First-principles data

formula; space group; method; permittivity at 633 nm (ε1); permittivity at 633 nm (ε2)
tetragonal Sc2PdGa; P4/mmm, tetragonal; r2SCAN; -3.2; 14
Mn3ZnN antiperovskite; -; r2SCAN; 3.3; 20